The (100) surface of Cs$_{2}$PbBr$_{4}$ (cesium lead bromide) [C2/m] (6.2 Å thick layer) was studied in DFT-LDA, where its computed smallest direct gap equals 3.098 eV.

The (110) surface of Mg-Zr-Ir-Al compound MgZrIrAl [F$\bar{4}$3m] (4.5 Å thick layer) was studied in HSEsol (remark: doubtful: it includes the strain energy of another functional's geometry), where its surface energy per unit area equals 1.60 J/m2.

FrLi3S2 [P-3m1] was studied in r2SCAN meta-GGA, where its median of the energy distribution of optical transitions equals 6.704 eV.

the Zr-Cd compound ZrCd$_{3}$ [Pm$\bar{3}$m] was studied in HSE06 hybrid DFT, where its DOS near E$_{F}$ (about ±0.4 eV) equals 0.638 states/eV per atom.